DFT results

optPBE-vdW predicts that a Va_Te[0] center (site 1 of 2) in orthorhombic Ag2SnGeTe4 in Fmm2 (32-atom supercell, referenced to the pure elements) (remark: doubtful: it includes the strain energy of another functional's geometry) has a formation energy of 0.1 eV.
HSE gives a Va_N[0] center (next to 5 In and 1 Sc) in monoclinic Sc2In3GaN6 in Pm (24-atom supercell, referenced to the pure elements) (remark: doubtful: it includes the strain energy of another functional's geometry) a formation energy of 2.0 eV.
GGA-PBEsol gives a Va_Cu[0] center (next to 4 Ag and 8 Cu) in tetragonal PtAgCu6 in P4/mmm (32-atom supercell, referenced to the pure elements) a formation energy of 1.0 eV.
r²SCAN predicts that a Zn_i[0] center in hexagonal Sc3Pd2Zn3 in P-62m (24-atom supercell, referenced to the pure elements) has a formation energy of -0.7 eV.
r²SCAN gives a Va_In[0] center (4-fold site) in tetragonal Ba2AgIn3Sn4 in P-4m2 (30-atom supercell, referenced to the pure elements) a formation energy of 0.1 eV.
HSE gives a Pd_Sb[0] center (9-fold site) in hexagonal SrPd6Sb4 in P-6m2 (33-atom supercell, referenced to the pure elements) (remark: doubtful: it includes the strain energy of another functional's geometry) a formation energy of 2.1 eV.
r²SCAN gives a Va_Mg[0] center in tetragonal MgScPd6 in P4/mmm (32-atom supercell, referenced to the pure elements) a formation energy of 3.1 eV.
rev-vdW-DF2 gives a Ca_Sr[0] center in orthorhombic SrCaAuSi3 in Fmmm (24-atom supercell, referenced to the pure elements) (remark: doubtful: it includes the strain energy of another functional's geometry) a formation energy of 0.0 eV.
GGA-PBEsol predicts that a neutral Pt vacancy (site 1 of 4) in Mg2Pt9Sn in P4/mmm (24-atom cell, from the pure elements) has a formation energy of 1.1 eV.
optB88-vdW predicts that a Va_C[0] center in cubic Ni6In2C in Fm-3m (36-atom supercell, referenced to the pure elements) (remark: doubtful: it includes the strain energy of another functional's geometry) has a formation energy of 0.1 eV.
GGA-PBEsol predicts that a neutral Pd vacancy (next to 10 Pd and 2 Y) in YPd7 in Fm-3m (32-atom cell, Pd-rich) has a formation energy of 1.4 eV.
r²SCAN gives a neutral Ir vacancy in NbFeIrAl in F-43m (32-atom cell, from the pure elements) a formation energy of 2.8 eV.
GGA-PBEsol gives a Ni_Pd[0] center (next to 2 Cu, 2 Ni and 8 Pd) in tetragonal Pd6NiCu in P4/mmm (32-atom supercell, referenced to the pure elements) a formation energy of 0.2 eV.
r²SCAN predicts that a Va_C[0] center (site 2 of 2) in triclinic K3ReC4N4O2 in P-1 (28-atom supercell, referenced to the pure elements) has a formation energy of 1.6 eV.
HSE gives a Va_O[0] center (4-fold site) in monoclinic KTcO3 in P21/m (30-atom supercell, referenced to the pure elements) (remark: doubtful: it includes the strain energy of another functional's geometry) a formation energy of 3.1 eV.
GGA-PBEsol predicts that a C_i[0] center in tetragonal HfZr3NbN5 in I4mm (50-atom supercell, referenced to the pure elements) (remark: doubtful) has a formation energy of 6.3 eV.